Calculated properties

compound	space group	theory	result
YScSi₂O₇	C2	hybrid DFT (HSE06)	theoretical energy band gap 6.76 eV
Pb2AlTaO6	P4/mmm	MACE-MPA-0 (machine-learned potential)	volume 12.7 Å3/atom